{"formula": "silicon nitride wet-etch step in which water, aided by NH3, cleaves the Si-N bond of the model cluster Si(NHSiH3)2(OH)-NHSiH3 in aqueous solution", "case": "3 extra explicit H2O, [etchant] = 1 M, associative pathway", "xc": "LC-ωPBE-D3(BJ)/SMD//B3LYP-D4", "remark": "this method missed its lab check; in ωB97M-V/SMD it lies below a neighboring minimum, so is no barrier from that side", "G_rel of the 4th TS (Si–N bond-breaking step, 25 °C, separated reactants as reference) [kJ/mol]": 40.4}
{"formula": "wet-etch step in which aqueous F⁻ breaks the Si-O bond of the SiO2 cluster model SiF3-OSi(OH)3", "case": "3 extra explicit H2O, [etchant] = 1 M, associative pathway", "xc": "ωB97M-V/SMD//B3LYP-D4", "remark": "this method missed its lab check", "G_rel of the 4th TS (Si–O bond-breaking step, 25 °C, separated reactants as reference) [kJ/mol]": -12.9, "G_rel of the product complex (25 °C, reference: infinitely separated reactants) [kJ/mol]": -30.5}
{"formula": "H2O2-mediated Ti–O bond scission in the TiO2 model cluster Ti(OH)2F-OTi(OH)3 in water without cleavage of the etchant's O–O bond", "case": "1 M etchant, 3 more waters treated explicitly, bond from the metal to the incoming group forms first", "xc": "LC-ωPBE-D3(BJ)/SMD//B3LYP-D4", "remark": "this method missed its lab check; includes the metal's uptake of water; the metal may hold too few waters; forms with a further bridge, which can be much lower, were left out", "ΔG(TS4) vs. separated reactants (H transfer, 25 °C) [kJ/mol]": -8.5, "Gibbs energy of the fourth intermediate relative to the separated reactants (with the bond whole and a new group other than water on the metal, 25 °C) [kJ/mol]": -31.6, "relative free energy ΔG of the Ti–O bond-breaking transition state TS5 at 25 °C (separated reactants taken as zero) [kJ/mol]": -2.6, "G_rel of the product complex (25 °C, reference: infinitely separated reactants) [kJ/mol]": -13.1}
{"formula": "Si(NH2)F2-NHSiH3 + H3O⁺ acid hydrolysis reaction in water (Si–N cleavage, silicon nitride cluster model)", "case": "3 extra explicit H2O, [etchant] = 1 M, associative pathway", "xc": "PBE0-D3(BJ)/SMD//B3LYP-D4", "remark": "this method missed its lab check", "relative Gibbs energy of TS4 (Si-O bond forming, 25 °C, separated reactants = 0) [kJ/mol]": -8.6, "free energy of the adduct INT4 relative to the isolated reactants at 25 °C [kJ/mol]": -42.9, "Gibbs energy of the fifth transition state relative to the separated reactants (Si-N breaks and H transfer, 25 °C) [kJ/mol]": -1.3, "G_rel of the product complex (25 °C, reference: infinitely separated reactants) [kJ/mol]": -75.1}
{"formula": "aqueous cleavage of the Si-O bond of Si(OH)3-OSiH3 (a cluster model of SiO2) by water (helped by acetic acid)", "case": "3 extra explicit H2O, [etchant] = 1 M, associative pathway", "xc": "ωB97M-V/C-PCM//B3LYP-D4", "remark": "this method missed its lab check", "G_rel of the 4th TS (Si–O bond-breaking step, 25 °C, separated reactants as reference) [kJ/mol]": 73.8, "G_rel of the product complex (25 °C, reference: infinitely separated reactants) [kJ/mol]": 31.4}
{"formula": "splitting of the Si–N linkage of Si(OH)3-N(SiH3)2 (a molecular model of silicon nitride) by a pair of HF molecules in aqueous media", "case": "1 M pre-complexed etchant, +3 explicit H2O, associative route", "xc": "ωB97M-V/C-PCM//B3LYP-D4", "remark": "this method missed its lab check", "Gibbs energy of the fourth transition state relative to the separated reactants (Si-N breaks and 2 H transfers, 25 °C) [kJ/mol]": 49.6, "G_rel of the product complex (25 °C, reference: infinitely separated reactants) [kJ/mol]": -11.3}
{"formula": "the aqueous cleavage of the Si-N bond of Si(NH2)2F-NHSiH3 (a cluster model of silicon nitride) by water (helped by acetic acid)", "case": "3 further explicit waters, etchant at 1 mol/L, associative path", "xc": "r2SCAN-D4/SMD//B3LYP-D4", "remark": "this method missed its lab check", "G_rel of the 4th TS (Si–N bond-breaking step, 25 °C, separated reactants as reference) [kJ/mol]": -14.3, "G_rel of the product complex (25 °C, reference: infinitely separated reactants) [kJ/mol]": -93.4}
{"formula": "Si-N bond-breaking reaction in wet etching of silicon nitride by aqueous F⁻ (cluster model Si(NH2)2F-NHSiH3)", "case": "2 extra explicit H2O, [etchant] = 1 M, associative pathway", "xc": "LC-ωPBE-D3(BJ)/SMD//B3LYP-D4", "remark": "this method missed its lab check; in ωB97M-V/SMD it lies below a neighboring minimum, so is no barrier from that side", "ΔG(TS4) vs. separated reactants (H transfer, 25 °C) [kJ/mol]": 54.0}
{"formula": "the aqueous cleavage of the Si-O bond of SiF2-O in the ring SiF2O(SiH2O)3 (a cluster model of SiO2) by F⁻", "case": "3 further explicit waters, etchant at 1 mol/L, associative path", "xc": "PBE0-D3(BJ)/SMD//B3LYP-D4", "remark": "this method missed its lab check", "G_rel of the 4th TS (Si–O bond-breaking step, 25 °C, separated reactants as reference) [kJ/mol]": 29.3, "G_rel of the product complex (25 °C, reference: infinitely separated reactants) [kJ/mol]": -3.3}
{"formula": "the aqueous cleavage of the Nb-O bond of NbO(OH)2-ONbO(OH)2 (a cluster model of Nb2O5) by HF2⁻", "case": "3 further explicit waters, etchant at 1 mol/L, a path on which the metal first binds the new group", "xc": "ωB97M-V/SMD//B3LYP-D4", "remark": "this method missed its lab check; includes the metal's uptake of water; the metal may hold too few waters; forms with a further bridge, which can be much lower, were left out", "G_rel of the 4th TS (Nb–O bond-breaking step, 25 °C, separated reactants as reference) [kJ/mol]": -45.8, "G_rel of the product complex (25 °C, reference: infinitely separated reactants) [kJ/mol]": -46.5}
{"formula": "aqueous reaction of water with the SiO2 model cluster Si(OSiH3)2F-OSiH3 that breaks the Si–O bond", "case": "pure water, 3 explicit water molecules added, via the associative pathway", "xc": "PBE0-D3(BJ)/SMD//B3LYP-D4", "remark": "this method missed its lab check", "G_rel of the 4th TS (Si–O bond-breaking step, 25 °C, separated reactants as reference) [kJ/mol]": 56.2, "G_rel of the product complex (25 °C, reference: infinitely separated reactants) [kJ/mol]": 24.1}
{"formula": "Si–O bond-breaking step in the wet etching of SiO2 (modeled by the Si(OSiH3)F2-OSiH3 cluster) by aqueous HO2⁻ with retention of the etchant's O–O bond", "case": "3 extra explicit H2O, [etchant] = 1 M, associative pathway", "xc": "r2SCAN-D4/SMD//B3LYP-D4", "remark": "this method missed its lab check", "G_rel of the 4th TS (Si–O bond-breaking step, 25 °C, separated reactants as reference) [kJ/mol]": 7.3, "G_rel of the product complex (25 °C, reference: infinitely separated reactants) [kJ/mol]": -25.9}
{"formula": "aqueous etching reaction in which HF acts with H3PO4 to split the Si–N bond of Si(NH2)3-NH2 (a model cluster for Si3N4)", "case": "1 M pre-complexed etchant, +3 explicit H2O, associative route", "xc": "PBE0-D3(BJ)/SMD//B3LYP-D4", "remark": "this method missed its lab check", "G_rel of the 4th TS (Si–N bond-breaking step, 25 °C, separated reactants as reference) [kJ/mol]": -106.4, "G_rel of the product complex (25 °C, reference: infinitely separated reactants) [kJ/mol]": -163.5}
{"formula": "aqueous etching reaction in which HF acts with H3PO4 to split the Si–N bond of SiF3-NHSiH3 (a model cluster for Si3N4)", "case": "1 M pre-complexed etchant, +3 explicit H2O, associative route", "xc": "ωB97M-V/SMD//B3LYP-D4", "remark": "this method missed its lab check; no saddle was found, so a constrained structure stands in for it", "G_rel of the 4th TS (Si–N bond-breaking step, 25 °C, separated reactants as reference) [kJ/mol]": -9.5}
{"formula": "the aqueous cleavage of the Si-N bond of Si(NH2)2(OH)-N(SiH3)2 (a cluster model of silicon nitride) by water (helped by H3PO4)", "case": "3 further explicit waters, etchant at 1 mol/L, associative path", "xc": "ωB97M-V/C-PCM//B3LYP-D4", "remark": "this method missed its lab check; in ωB97M-V/SMD it lies below a neighboring minimum, so is no barrier from that side", "ΔG(TS4) vs. separated reactants (H transfer, 25 °C) [kJ/mol]": -46.5, "Gibbs energy of the seventh transition state relative to the separated reactants (H transfer, 25 °C) [kJ/mol]": 4.9}
{"formula": "H3PO4-mediated In–O bond scission in the In2O3 model cluster In(OH)2(H2O)-OIn(OH)2(H2O) in water", "case": "1 M etchant, 3 more waters treated explicitly, bond from the metal to the incoming group forms first", "xc": "r2SCAN-D4/SMD//B3LYP-D4", "remark": "this method missed its lab check; includes the metal's uptake of water; the metal may hold too few waters; forms with a further bridge, which can be much lower, were left out", "G_rel of the 4th TS (In–O bond-breaking step, 25 °C, separated reactants as reference) [kJ/mol]": -84.1, "G_rel of the product complex (25 °C, reference: infinitely separated reactants) [kJ/mol]": -86.9}
{"formula": "HF2⁻-mediated Si–N bond breaking in the SiF3-NH2 cluster model of silicon nitride in water", "case": "3 extra explicit H2O, [etchant] = 1 M, associative pathway", "xc": "DLPNO-CCSD(T)/CBS//B3LYP-D4 plus ωB97M-V/SMD solvation", "remark": "this method missed its lab check", "ΔG(separated reactants → TS4) at 25 °C (H transfer with Si–N bond breaking) [kJ/mol]": -31.8, "G_rel of the product complex (25 °C, reference: infinitely separated reactants) [kJ/mol]": -97.7}
{"formula": "the aqueous cleavage of the Si-O bond of Si(OH)3-OSi(OH)3 (a cluster model of SiO2) by HF with H3O⁺", "case": "3 further explicit waters, etchant at 1 mol/L, its parts already together, associative path", "xc": "ωB97M-V/C-PCM//B3LYP-D4", "remark": "this method missed its lab check; in ωB97M-V/SMD it lies below a neighboring minimum, so is no barrier from that side", "G_rel of the 4th TS (Si–O bond-breaking step, 25 °C, separated reactants as reference) [kJ/mol]": 31.1}
{"formula": "In–P bond cleavage in In(OH)2(H2O)-PH2 (InP cluster model) by acetic acid in aqueous solution", "case": "1 M etchant, 3 more waters treated explicitly, bond from the metal to the incoming group forms first", "xc": "ωB97M-V/C-PCM//B3LYP-D4", "remark": "this method missed its lab check; in ωB97M-V/SMD it lies below a neighboring minimum, so is no barrier from that side; includes the metal's uptake of water; the metal may hold too few waters", "G_rel of the 4th TS (In–P bond-breaking step, 25 °C, separated reactants as reference) [kJ/mol]": -12.1}
{"formula": "Si–N bond cleavage in Si(NH2)3-N(CH3)SiH3 (a cluster model of SiCN) by OH⁻ in aqueous solution", "case": "3 extra explicit H2O, [etchant] = 1 M, associative pathway", "xc": "PBE0-D3(BJ)/SMD//B3LYP-D4", "remark": "this method missed its lab check", "Gibbs energy of the fourth transition state relative to the separated reactants (Si-N breaks and 2 H transfers, 25 °C) [kJ/mol]": 60.7, "G_rel of the product complex (25 °C, reference: infinitely separated reactants) [kJ/mol]": -28.1}
{"formula": "silicon nitride wet-etch step in which water, aided by HF, cleaves the Si-N bond of the model cluster SiF3-N(SiH3)2 in aqueous solution", "case": "3 extra explicit H2O, [etchant] = 1 M, associative pathway", "xc": "PBE0-D3(BJ)/SMD//B3LYP-D4", "remark": "this method missed its lab check; in ωB97M-V/SMD it lies below a neighboring minimum, so is no barrier from that side", "ΔG(TS4) vs. separated reactants (H transfer, 25 °C) [kJ/mol]": -13.4}
{"formula": "aqueous Si–N hydrolysis of the Si(NH2)3-NHSiH3 cluster model of SiN_x with water as the attacking species", "case": "pure water, 3 explicit water molecules added, via the associative pathway", "xc": "r2SCAN-D4/SMD//B3LYP-D4", "remark": "this method missed its lab check", "G_rel of the 4th TS (Si–N bond-breaking step, 25 °C, separated reactants as reference) [kJ/mol]": 14.1, "G_rel of the product complex (25 °C, reference: infinitely separated reactants) [kJ/mol]": -55.0}
{"formula": "aqueous-phase peracetic acid oxidation of the Ge-Si bond in a Ge(OH)3-SiH3 cluster representing SiGe", "case": "3 additional explicit water molecules, 1 M etchant, stepwise oxidation", "xc": "ωB97M-V/C-PCM//B3LYP-D4", "remark": "this method missed its lab check", "Gibbs energy of the fourth transition state relative to the separated reactants (Ge-O forms, O-O breaks and H transfer, 25 °C) [kJ/mol]": 29.8, "G_rel of the product complex (25 °C, reference: infinitely separated reactants) [kJ/mol]": -436.0}
{"formula": "Si–O bond cleavage in Si(NH2)2(OH)-OSiH3 (silicon oxynitride cluster model) via acid hydrolysis with H3O⁺ in water", "case": "3 extra explicit H2O, [etchant] = 1 M, associative pathway", "xc": "LC-ωPBE-D3(BJ)/SMD//B3LYP-D4", "remark": "this method missed its lab check", "relative Gibbs energy of TS4 (Si-O bond forming, 25 °C, separated reactants = 0) [kJ/mol]": -30.0, "free energy of the adduct INT4 relative to the isolated reactants at 25 °C [kJ/mol]": -45.6, "free energy of TS5 (3 H transfers) relative to isolated reactants at 25 °C [kJ/mol]": -19.3, "relative Gibbs energy of intermediate 5 (adduct, 25 °C, separated reactants = 0) [kJ/mol]": -23.8, "free energy of the sixth transition state (Si-O bond breaking) relative to the isolated reactants at 25 °C [kJ/mol]": -14.1, "G_rel of the product complex (25 °C, reference: infinitely separated reactants) [kJ/mol]": -58.6}